We ran DFT (PBEsol) on ZrGeSi (010) (Fdd2, no. 43) (thickness t = 9.1 Å) and found that its electron work function is 3.6 eV.
We ran DFT (r2SCAN) on the point defect Ge_{Si} in CoFeLa2Si2 (P-4m2, no. 115) (substituted fraction x = 1/8) and found that its electronic DOS in a window of about ±0.4 eV centered on the Fermi energy is 0.515 states/eV per atom.
When the point defect Br_{S} (site 2 of 3) in ordered ZnS0.6Se0.4 (Cm, no. 8) (substituted fraction x = 1/9) is calculated with SevenNet-0 (machine-learned potential), the substitutional energy is 0.3 eV.
When a neutral Si interstitial in GeSi4 (Cm) (30-atom cell, Si-rich) is calculated with PET-MAD-S 1.6 (machine-learned potential), the defect formation enthalpy ΔH_f is 4.0 eV.
We ran hybrid DFT (HSE06) on Y3Sc4N7 (C2/m, no. 12) and found that its theoretical width of the largest electronic gap close to E_F is 0.953 eV and its theoretical HOMO-LUMO energy gap ΔE_HL is 0.953 eV.
When MnNbP (010) (Pnma, no. 62) (thickness t = 3.6 Å) is calculated with DFT (LDA), the electron work function is 4.3 eV.
We ran r2SCAN+rVV10 on tin diselenide (110) (I-42d, no. 122) (thickness t = 8.2 Å) and found that its theoretical minimum direct energy gap is 1.448 eV. Experimentally, bulk SnSe2 (CdI2 type, P-3m1) has a smallest direct gap of 1.62 eV (single crystal, 300 K, forbidden direct transitions, optical absorption edge).
When C40 chromium disilicide (0001) (P6_222, no. 180) (thickness t = 4.2 Å) is calculated with DFT (r2SCAN), the surface energy γ is 1.8 J/m².
We ran PET-MAD-S 1.6 (machine-learned potential) on Na4SbVAs4 (I222, no. 23) and found that its atomic volume is 27 Å3/atom.
We ran DFT (LDA) on the (100) surface of AlSb (Cmcm) (8.2 Å film) (remark: doubtful) and found that its electronic DOS in a window of about ±0.2 eV centered on the Fermi energy is 0.523 states/eV per atom.
We ran DFT (PBEsol) on Ta substituting for Hf (site 1 of 2) in HfZrN2 (P-3m1) (16.7% Ta) and found that its electronic DOS in a window of about ±0.4 eV centered on the Fermi energy is 0.329 states/eV per atom.
When strontium hydride (Fm-3m, no. 225) is calculated with DFT (r2SCAN), the unit-cell edge length a is 5.846 Å, the ρ is 2.981 g cm⁻³, the nearest-neighbor distance averaged over all atoms is 2.531 Å and the closest atom–atom distance is 2.531 Å. As measured, SrH2 (orthorhombic, Pnma) has a density of 3.26 g/cm³.
We ran GFN1-xTB (tight binding) on zinc-blende Si0.5Ge0.5 and found that its atomic volume is 23 Å3/atom.
When Hf2CN (P2/m, no. 10) is calculated with SCAN, the electronic DOS in a window of about ±0.4 eV centered on the Fermi energy is 0.218 states/eV per atom.
We ran MS2 on a sheet of CdCl2-type CdBr2 (R-3m) (2 layers) and found that its VBM depth below vacuum is 7.5 eV.
When ZnCdSe2O6 (P21/c) is calculated with DFT (LDA), the formation energy referenced to the Pnma phases of CdSeO3 and ZnSeO3 is 2.998 meV per atom.